First-principles data

DFT-PBE gives CaCu5-type LaCo5 a formation energy from the elements of -0.01 eV per atom.

As measured, HoN (Fm-3m) has a density of 10.26 g/cm³ (NaCl type). DFT-r2SCAN predicts that B1 holmium nitride has a crystal density of 10.38 g/cm^3 and an E_compound − E_competing phases of -1429 meV per atom.